Within transition-state theory on r2SCAN-D4//PBE0-D3(BJ), the gas-phase reaction Hf(MeCp)2Me(OMe) + HF → Hf(MeCp)2MeF + MeOH (remark: not checked against measurements; the reactants first form a complex; the barrier from the reactants' complex may be much higher) is found to have a log10 of the rate per molecule in s⁻¹ under 100 Pa of the co-reactant (200 °C) of 4.8, a log10 of the rate per molecule in s⁻¹ under 100 Pa of the co-reactant (300 °C) of 4.3 and a log10 of the rate per molecule in s⁻¹ under 100 Pa of the co-reactant (400 °C) of 3.9.
Within r2SCAN+rVV10, DB_Si (Ge2Si back-bond configuration) near the Si$_{0.75}$Ge$_{0.25}$(001)/SiO$_2$/HfO$_2$ interface (Si$_{0.75}$Ge$_{0.25}$ at the in-plane lattice constant of Si) (0.6 Å into the Si0.75Ge0.25 from interface 4, the lower (001) face of Si0.75Ge0.25 against SiO2, total charge 0, reaction: Si-H + NH3 → Si-NH2 + H2) (remark: one path at one site in one model; the bonds that change differ from those named; an end point may not be fully relaxed; the path dips below its end; not checked against measurements) is found to have an energy of the final state relative to the neutral passivated site alone and NH3 in the gas of 0.41 eV.
Within r2SCAN+rVV10, the reaction [CHO2]* + HfCp(NMe2)3 → NMe2* + [CHO2]Hf(C5H5)(NMe2)2* (HfCp(NMe2)3 = (cyclopentadienyl)tris(dimethylamido)hafnium) at a full inhibitor layer of HCOOH (bound by HCOOH → CHO2* + ½ H2; 6.7 per nm²), less one molecule per cell, on clean Cu(111) (1.48 nm² supercell) (remark: an unconfirmed saddle) is found to have a reacting Hf-O distance at the transition state of 2.06 Å, a reacting Hf-N distance at the transition state of 3.33 Å and a reacting N-Cu distance at the transition state of 1.98 Å.
Within HSE06 on r2SCAN geometries, a Zn atom (bonded to 4 O; 2.91 Å from the defect) at interstitial H (charge -1; as a hydroxyl; nearest metals Zn at 2.3 Å, In at 2.6 Å, In at 2.8 Å, Zn at 2.9 Å and In at 2.9 Å) in amorphous In-Ga-Zn oxide (In:Ga:Zn = 5:1:6) (remark: such values missed their lab check; a learned potential made the glass; it may ionize in a larger cell; metals trap two of the electrons, and in HSE06 such forms are almost never as stable as charge +1) is found to have a quadrupole coupling C_Q of ⁶⁷Zn of 18.6 MHz.
Within DFT-HSE06, the C–vacancy pair (C$_{\mathrm{Si}}$–V$_{\mathrm{Si}}$) in Si (total magnetic moment 0 μB for q = 0 and 1 μB for q = -1) (remark: the spin is unsure; may be a broken-symmetry spin state) is found to have a transition level above valence band (0/-1) of 0.61 eV and a transition level below conduction band (0/-1) of 0.53 eV.
Within PBE0-D3(BJ)//ωB97X-D3(BJ), the gas-phase dissociation MoCp2Br2 → MoCpBr2 + Cp (remark: not checked against measurements) is found to have a bond dissociation energy at 0 K of 2.55 eV.
A Zn atom (with a share of the trapped electrons; neighbours O at 1.95, 2.06 and 2.08 Å; nearest metal Zn at 2.41 Å; 2.5 Å from the defect) at interstitial H (charge -1; as a hydroxyl; nearest metals Ga at 2.5 Å, Ga at 2.5 Å, Zn at 2.5 Å, Zn at 2.6 Å and Zn at 2.8 Å) in amorphous Ga-Zn oxide (Ga:Zn = 1:1) was studied in DFT-r2SCAN (remark: such values missed their lab check; a learned potential made the glass; metals trap two of the electrons, and in HSE06 such forms are almost never as stable as charge +1), where its quadrupole coupling C_Q of ⁶⁷Zn equals -12.8 MHz and its field-gradient asymmetry η equals 0.67.
Within DFT-HSE06, an O vacancy with added 2 H near the interface of amorphous Al2O3 on amorphous InGa3Zn2O8 (4.9 Å into the amorphous InGa3Zn2O8 from interface 1) (remark: one site in one model; the passivant doesn't stay bonded at the defect; this method missed its lab check) is found to have an isotropic In-115 hyperfine coupling of the atom with the most spin (charge state +3) of 4293.8 MHz.
Hf2CuGe4 (Cmcm) (r2SCAN structure, axes c < a < b) was studied in LAK, where its ballistic conductance per area (across the (111) plane) equals 0.358 ×10¹⁵ S/m².
Within detailed balance with unit sticking on rev-vdW-DF2, the cyclic adsorbate cyclo[C(CH$_2$CH$_3$)CH$_2$CH$_2$CH$_2$CH] on a Co(0001) slab (remark: this method missed its lab check on binding energies) is found to have a log10 of the desorption rate constant in s⁻¹ (200 °C) of 6.1, a log10 of the desorption rate constant in s⁻¹ (300 °C) of 8.2 and a log10 of the desorption rate constant in s⁻¹ (400 °C) of 9.7.
Within HSE06 ΔSCF, the mean line of the regular Ge atoms inside the amorphous GeO2 in a stack of GeO2 on Ge(110) (remark: one small model of the interface; includes this model's interface dipole) is found to have a difference of the Ge 2p binding energy from that of gaseous GeH4 (the solid's counted from the valence band maximum of Ge, and the gas's from the vacuum level) of -5.31 eV.
SiClI$_2$ adsorbed on the Co/Si-terminated CoSi$_2$(110) surface was studied in r2SCAN+rVV10//rev-vdW-DF2 (remark: the same calculation in rev-vdW-DF2 missed its lab check; some starts fell apart, so it may be short-lived), where its formation energy (against HCl(g), SiH4(g), HI(g) and H2(g)) equals -4.10 eV.
An ordered alloy with Be substituting for 1 of 8 Al atoms in Al1 N1 (P6$_3$mc) (wurtzite, charge-neutral Al$_7$BeN$_8$ supercell, space group P3m1, uniaxial tension along [0001], other stress components relaxed) was studied in DFT-r2SCAN, where its strain energy (at 11.2% tensile strain) equals 106.5 meV/atom.
An As dopant on a Te site in rhombohedral Bi$_2$Te$_3$ (R$\bar{3}$m) (site 6c, coordination 3 Bi + 2 Te, d$_{mean}$ = 3.36 Å) was studied in DD-RSH-CAM (remark: this method missed its lab check), where its highest stable charge equals 0.00 e and its lowest stable charge equals -1 e.
Within ωB97M-V//r2SCAN+rVV10, TiBr4 adsorbed on bare monoclinic ZrO2(-111) (coverage 0.75 per nm², intact) (remark: not checked against measurements) is found to have an adsorption energy (negative if bound) of -3.44 eV.
Within r2SCAN with HSE06 band edges, a Li dopant on a Si site in tetragonal Ge1 Si3 (P$\bar{4}$m2) (chemically ordered alloy, 2g lattice site, coordination shell of 2 Si and 2 Ge with mean radius 2.38 Å) (remark: a charge may not be stable; this method missed its lab check) is found to have a lowest stable charge of -2 e.
Within ωB97M-V//PBE0-D3(BJ), the gas-phase reaction Al(CH3CH(CH2)CH3)F2 → Al(CH3CHCH2)F2 + CH3 (remark: not checked against measurements) is found to have a reaction enthalpy at 298 K of 339.9 kJ/mol.
solid Ir(C6H10)(C5H5) (C6H10 has SMILES C=CCCC=C) (molecular crystal, space group Pc, 2 formula units per primitive cell, hypothetical packing copied from the Co analogue, an ordered model of a disordered crystal) was studied in rev-vdW-DF2, where its mean Ir-C bond length equals 2.201 Å, its shortest intermolecular C-H contact equals 2.64 Å, its shortest intermolecular H-H contact equals 2.08 Å, its shortest intermolecular C-C contact equals 3.51 Å and its shortest intermolecular Ir-C contact equals 3.91 Å.
the gas-phase dissociation GeH(OH) → GeH + OH was studied in ωB97M-V//ωB97X-D3(BJ) (remark: not checked against measurements), where its bond dissociation energy at 0 K equals 4.24 eV.
Within LAK on r2SCAN geometries, ZnO (P63mc) with Be on 6.25% of the Zn sites (2.6×10²¹ cm⁻³) (periodic array of neutral dopants, at the undoped r2SCAN lattice, no spin-orbit coupling) (remark: not checked against measurements) is found to have a band velocity relative to the undoped band's (corrected for the array's band folding, conduction band, at the level that one electron per dopant would reach) of 0.96, a spectral weight kept by the unfolded band (conduction band, at the level that one electron per dopant would reach) of 95 %, a share of the band on Be (conduction band, at the level that one electron per dopant would reach) of 1.1 % and a share of the band on the replaced atom before doping (conduction band, at the level that one electron per dopant would reach) of 2.7 %.
Within DFT-r2SCAN, N_O in a-InGaZnO$_4$ (cooling rate 270 K/ps) (charge 0, with N bonded to Ga at 1.91 Å, Ga at 1.93 Å, Zn at 2.19 Å, In at 2.21 Å) (remark: a learned potential made the glass) is found to have a Bader charge of that N of -1.24 e.
Within optB88-vdW//rev-vdW-DF2, the reaction Mo(C6H6)2(g) + Si2Cl6(g) + 3 H2(g) → MoSi2(s) + 2 C6H6(g) + 6 HCl(g) (remark: this method missed its lab check, putting depositions too far uphill) is found to have an electronic reaction energy of 1.94 eV, a reaction free energy with each gas at 1 bar (200 °C) of -0.24 eV, a reaction free energy with each gas at 1 bar (300 °C) of -0.69 eV and a reaction free energy with each gas at 1 bar (400 °C) of -1.13 eV.
Within r2SCAN+rVV10, (Ga, Nb) co-doped monoclinic HfO$_2$ (P21/c) with 12.5% Ga and 12.5% Nb on the cation sites (0 GPa, Hf$_{24}$Ga$_4$Nb$_4$O$_{64}$ quasirandom supercell, single configuration) is found to have an effective coordination number of Ga of 5.3, a mean bond length of Ga of 1.990 Å, an effective coordination number of Hf of 6.6, a mean bond length of Hf of 2.115 Å, an effective coordination number of Nb of 6.3 and a mean bond length of Nb of 2.027 Å.
Within r2SCAN-D4//ωB97X-D3(BJ), the gas-phase dissociation AlH(vinyl) → Al(vinyl) + H (remark: not checked against measurements) is found to have a bond dissociation energy at 0 K of 2.20 eV.
O on N's site in Ta3N5 (Cmcm) (on the 8f site with 3 Ta neighbours at a mean 2.01 Å) was studied in r2SCAN with HSE06 band edges + a hydrogenic model with r2SCAN's band mass (remark: this method missed its lab check), where its transition level above valence band (+1/0) equals 2.27 eV and its transition level below conduction band (+1/0) equals 0.00 eV.
Within PBEsol ΔSCF on r2SCAN geometries, interstitial Cu in zinc-blende SiGe (F-43m) (an ordered alloy, charge +1, atom: Ge with 4 Si at 2.40 to 2.44 Å and 1 Cu at 2.80 Å, 2.8 Å from the defect) (remark: such values missed their lab check; one k-point can split like atoms by about 0.3 eV) is found to have a core-level Ge 2p binding-energy shift (relative to the perfect crystal) of 0.33 eV.
Within DFT-HSE06, carbon-doped Hf$_{0.5}$Zr$_{0.5}$O$_2$, monoclinic P21/c polymorph, 12.5% cation-site doping (0 GPa, Hf$_{14}$Zr$_{14}$C$_4$O$_{64}$ quasirandom supercell, single configuration) is found to have a mean static permittivity (at fixed strain) of 15.6, a lowest principal static permittivity (at fixed strain) of 14.5, a middle principal static permittivity (at fixed strain) of 15.5 and a highest principal static permittivity (at fixed strain) of 16.9.
the second transition state in the aqueous cleavage of the Ga-O bond of Ga(OH)2(H2O)-OGa(OH)2(H2O) (a cluster model of Ga2O3) by two HF (3 further explicit waters, etchant at 1 mol/L, its parts already together, a path on which the metal first binds the new group; at this point: Ga-F forms) was studied in ωB97M-V/SMD//B3LYP-D4, where its Ga-O Wiberg bond order (bond to the leaving group) equals 0.46, its intrinsic atomic orbital charge on the central Ga equals 1.39 e, its intrinsic atomic orbital charge on the leaving O equals -0.84 e and its Ga-F Wiberg bond order (forming bond) equals 0.12.
Within DLPNO-CCSD(T)/CBS//B3LYP-D4 plus ωB97M-V/SMD solvation, HF-mediated Si–O bond scission in the SiO$_2$ model cluster Si(OH)$_3$-OSi(OH)$_3$ in water (with 3 extra explicit water molecules and 1 M etchant, via an associative route) (remark: this method missed its lab check; the change with temperature is unreliable) is found to have a log10 of the Eyring rate per bond in s⁻¹ (80 °C, 1 mol/L of etchant) of 0.6.
Within a collision-limit estimate on PBE0-D3(BJ), the gas-phase reaction NH2Cl → NHCl + H (remark: not checked against measurements) is found to have a log10 of an upper bound on the high-pressure rate constant in s⁻¹ (200 °C) of -23.9, a log10 of an upper bound on the high-pressure rate constant in s⁻¹ (300 °C) of -16.8 and a log10 of an upper bound on the high-pressure rate constant in s⁻¹ (400 °C) of -11.8.
Within PBE0-D3(BJ)/SMD//B3LYP-D4 with 12 explicit outer waters, the aqueous half-reaction [Cu(OH)4]⁻ + H2O + H⁺ + e⁻ ⇌ [Cu(OH)3(H2O)2]⁻ (remark: the method's mean absolute error on like measurements is 0.19 V) is found to have a standard reduction potential vs SHE of 1.92 V.
RbHg2 (Imma) (r2SCAN structure, axes a < b < c) was studied in HSE06 + Boltzmann transport with a constant mean free path (remark: the same calculation in r2SCAN missed its lab check), where its ordinary weak-field Hall coefficient at 295 K (negative if electron-like) (field along a) equals -1.58 ×10⁻¹⁰ m³/C, its ordinary weak-field Hall coefficient at 295 K (negative if electron-like) (field along b) equals -4.07 ×10⁻¹⁰ m³/C, its ordinary weak-field Hall coefficient at 295 K (negative if electron-like) (field along c) equals -0.520 ×10⁻¹⁰ m³/C and its ordinary weak-field Hall coefficient at 295 K (negative if electron-like) (averaged over directions) equals -2.06 ×10⁻¹⁰ m³/C.